First-principles data

Task: estimate the PBEsol+DMFT result for Fe2Co3Pt (space group No. 164).
Answer: largest lasting magnetic moment of any d shell in the paramagnetic regime 2.548 Bohr magnetons and largest unscreened (instantaneous) d-shell local moment 2.778 Bohr magnetons